Computed values

LaAc3Si3 in R3c; HSEsol; magnetic moment per atom: 0.00 μB per atom
TbCoIn$_{5}$ intermetallic in P4/mmm, tetragonal; DFT (r2SCAN) (remark: 4f moments left out); magnetic moment per atom: 0.00 μB per atom
PbBiAsS in R3m; rev-vdW-DF2; magnetic moment per atom: 0.00 μB per atom
yttrium bismuth manganese oxide (YBi$_{3}$Mn$_{4}$O$_{14}$) in R32, rhombohedral; r²SCAN+U; magnetic moment per atom: 0.00 μB per atom
MoSi2N4 in R3m; DFT (r2SCAN); magnetic moment per atom: 0.00 μB per atom
TmAgTe2 in #164; r²SCAN+rVV10 (remark: 4f moments left out); magnetic moment per atom: 0.00 μB per atom
GeTeO$_{4}$ in P2$_{1}$/m, monoclinic; r²SCAN+rVV10; magnetic moment per atom: 0.00 μB per atom
ordered Sr$_{0.5}$Ca$_{0.5}$SnO$_{3}$ in R$\bar{3}$, rhombohedral; hybrid DFT (HSE06); magnetic moment per atom: 0.00 μB per atom